(101) face of alpha-cristobalite SiO$_2$ carrying 4.9 hydroxyls per square nanometre as single silanols, N atom (in C16H41HfN4; bonded to 2 C and Hf; N-C 1.46 Å, N-Hf 2.11 Å) of reacted Hf(NEt2)4 (turned into C16H41HfN4 (with H from the slab, on O)), coverage = 0.61/nm2 by HSE06 ΔSCF on r2SCAN+rVV10 geometries (remark: not checked against measurements; other products may be lower) -> core-level N 1s binding-energy shift (relative to N bonded to 2 C and Hf in gaseous Hf(NEt2)4) -0.47 eV